Simulation summary

Q: What does r2SCAN+rVV10 give for glassy silicon-hydrogen (66 at.% Si and 34 at.% H, 2.067 g/cm3) (remark: a learned potential made the glass)?
A: The Young's modulus of elasticity is 77.4 GPa, the average coordination number Z is 4.00, the average bond length is 2.331 Å, the energy of formation is 0.204 eV per atom and the hydrostatic pressure P is 3.0 GPa.

Q: What does r2SCAN+rVV10 give for glassy silicon-boron-carbon-hydrogen (27 at.% Si, 43 at.% B, 14 at.% C and 16 at.% H, 1.991 g/cm3) (remark: a learned potential made the glass)?
A: The Young's modulus of elasticity is 114 GPa, the average coordination number Z is 4.65, the average bond length is 1.914 Å, the energy of formation is 0.246 eV per atom and the hydrostatic pressure P is -2.7 GPa.